Computed values

Cr$_{2}$Rh$_{4}$Ga$_{7}$ [R$\bar{3}$m] | r²SCAN | shear modulus μ: 63 GPa | tensile modulus: 166 GPa